DFT-PBEsol run on AlBN2 in P-4m2 (remark: doubtful: the cell and its end members may not have kept one structure) finished: energy relative to the composition-weighted average of BN and AlN in their F-43m forms = 335.9 meV atom⁻¹
PET-MAD-S 1.6 (machine-learned potential) run on Al3BN4 in P-43m, #215 finished: energy relative to the composition-weighted average of BN and AlN in their F-43m forms = 233.3 meV atom⁻¹